## silver zinc tin sulfide (I-42m), substitutional Pt on the Sn site, 1 in 4
r2SCAN+rVV10 results
remark: doubtful
net spin moment of the cell: 0.193 μB
largest spin moment on one atom: 0.025 μB

## AlPdFeHf (I-4m2)
MS1 results
density of states within about 0.4 eV of the Fermi level: 0.422 states/eV per atom
largest spin moment on one atom: 1.392 μB

## (010) Ag4SiSe4 surface (Cm), 4.4 Å film
DFT (PBEsol) results
work function: 5.32 eV

## (10-10) GaPdMg surface (P-62m), 14.9 Å film
r2SCAN+SOC results
density of states within about 0.2 eV of the Fermi level: 0.328 states/eV per atom